Compound; Symmetry; Case; Method; Cell volume per atom [Å³/atom]
BaSr2Cl6; P-6; -3% biaxial strain in the (0001) plane; GGA-PBEsol; 24.9
LaYGa2O6; P4/mmm; -; PET-OMat-S (machine-learned potential); 11.6